Formula; Symmetry; System; Method; Result
Ba₂CdSe₃; #62; -; r²SCAN; formation enthalpy -1.86 eV per atom
zirconium dodecaboride; #225; -1.2% biaxial strain in the (111) plane; DFT-LDA; density of states N(E) averaged over approximately EF ± 0.4 eV 0.100 states/eV per atom